{"compound": "Cu(111) (clean surface)", "system": "surface Cu atom (bonded to 9 Cu, and to N of the adsorbate; 0.1 Å above the adsorbate-free surface's top heavy atom; one of 3 alike) beside intact adsorbed NO, coverage 1.14 per nm²", "method": "r2SCAN on r2SCAN+rVV10 geometries", "ground-state q_Bader(Cu) [e]": 0.15, "Bader charge of Cu with the core hole (hole charge included) [e]": 0.61}